Compound, Space group, System, Method, Result
Al2 Ti1, I4_1/amd, 5 GPa, SOGGA, average DOS within approximately ±0.4 eV of the Fermi level 0.433 states/eV per atom
Ru3CoCu6Al2, Cm, +1.5% uniaxial strain along [010], GGA-PBEsol, average volume per atom 12.3 A^3/atom
B1 In2 N1 P2, Cm, -, r²SCAN, average volume per atom 17.1 A^3/atom
Hf1 Nb1 Se1 Te3, Pm, -, r2SCAN+rVV10, bulk modulus B 32 GPa